| formula | case | method | shortest bond from adsorbate N to surface Zr [Å] | largest change in C-N bond length on adsorption [Å] |
|---|---|---|---|---|
| HNMe2 adsorbed on hydroxylated monoclinic ZrO2(001), with 7.5 bridging OH per nm² | adsorbed without dissociation, 0.93/nm² | r²SCAN+rVV10 | 2.50 | 0.022 |